Simulation summary

Crystal  Symmetry  Theory  Result
K2Ga4O7  #162  r²SCAN  EFG tensor eigenvalue Vzz for K -3.87 ×10²¹ V/m²; EFG asymmetry parameter η at the K site 0.00; unsigned quadrupole coupling constant (QCC) of K 5.65 MHz; K NQR frequency ν_NQR (highest line) 2.82 MHz
Ti2TaPd3  #65  r²SCAN  B0 179 GPa
Fe2Ta2O7  C2/m  r²SCAN+U  mean Fe Bader volume 10.7 Å^3; mean Ta Bader volume 10.6 Å^3; mean O Bader volume 15.8 Å^3
RbLiTcBr6  #163  HSE  computed min. direct gap 2.87 eV